First-principles data

When In-doped wurtzite AlN with In on 16.7% of cation sites (σ = 0, Al₄₀In₈N₄₈ SQS (one configuration), homogeneous P reversal, wurtzite → h-BN-like → inverted wurtzite) is calculated with DFT-r2SCAN (remark: not checked against measurements), the energy barrier to polarisation reversal, ΔEb is 321.8 meV per formula unit, the energy of the switched state relative to the initial state, with the dopant sites unchanged is 0.3 meV per formula unit and the switched charge density along c divided by two (Ps) is 130.1 μC/cm2.
When the etch step (*Si)2(*SiH)SiF + HF(g) + H2O(g) → (*Si)(*SiH)SiF2 + *SiH + H2O(g) (HF breaking the Si-Si back bond, with H2O as the proton's relay; biaxially strained by -2%) on (100) silicon with a 2×1 dimer reconstruction and every dimer atom singly H-terminated (supercell cross-section 1.14 nm²) is calculated with HSE06-D3(BJ)//r2SCAN+rVV10 (remark: not checked against measurements), the total binding energy of the two coadsorbed reactants relative to the free molecules and surface (negative if bound) is -0.79 eV, the E_rxn (non-interacting products minus non-interacting reactants) is -0.56 eV, the energy of reaction from infinitely separated reactants to surface-bound products prior to desorption is -0.84 eV and the energy required to desorb the volatile reaction product is 0.27 eV.
When the Sc_Hf-Hᵢ associate in monoclinic hafnium oxide (total spin moment of 1 μB in the +1 charge state and 0 μB in the 0 charge state) is calculated with DD-r2SCAN (remark: from an extrapolated curve; such values missed their lab check), the structural relaxation energy of the q = +1 state from the atomic positions of the q = 0 state is 1.08 eV and the electron–phonon coupling strength (Huang–Rhys factor) in charge state +1, from the geometry of charge state 0 is 34.
We ran DFT-r2SCAN on polar orthorhombic HfO₂ containing Ce on 12.5% of the cation sites in a planar arrangement, adjacent cation planes normal to the b axis being filled in turn (Hf₂₈Ce₄O₆₄ cell at its equilibrium lattice parameters) (remark: not checked against measurements) and found that its arithmetic mean of the Voigt and Reuss bulk moduli is 212 GPa and its Hill shear modulus, GH is 105 GPa.
When the gas-phase dissociation GaMe(nPr) → Ga(nPr) + CH3 is calculated with ωB97M-V//ωB97X-D3(BJ) (remark: not checked against measurements), the bond dissociation energy (BDE) at 0 K is 1.43 eV.
When a Siᵢ center in α-quartz silica (No. 154) (charge +2, atom: Si with 2 O at 1.62 to 1.99 Å, part of the defect) is calculated with HSE06 ΔSCF on r2SCAN geometries (remark: such values missed their lab check; the frozen core may make Si's shifts 10 to 20% too large), the Si 2p BE shift vs. pristine crystal is 1.22 eV.
We ran a collision-limit estimate on r2SCAN-D4//PBE0-D3(BJ) on the gas-phase reaction Ru(allyl)2(cod) → Ru(allyl)2 + cod (cod: 1,5-cyclooctadiene) (remark: not checked against measurements; a ground state's spin is unsure) and found that its upper-limit estimate of log10(k∞ / s⁻¹) at T = 200 °C is -4.6, its upper-limit estimate of log10(k∞ / s⁻¹) at T = 300 °C is -0.1 and its upper-limit estimate of log10(k∞ / s⁻¹) at T = 400 °C is 3.1.
When an Alᵢ center in β-silicon nitride is calculated with DFT-HSE06, the nearest-neighbour Al–N distance, charge state +3 is 2.25 Å, the nearest-neighbour Al–N distance, charge state +2 is 2.13 Å, the nearest-neighbour Al–N distance, charge state +1 is 1.74 Å, the nearest-neighbour Al–N distance, charge state -3 is 1.84 Å, the nearest-neighbour Al–N distance, charge state -4 is 1.84 Å and the nearest-neighbour Al–N distance, charge state -5 is 1.88 Å.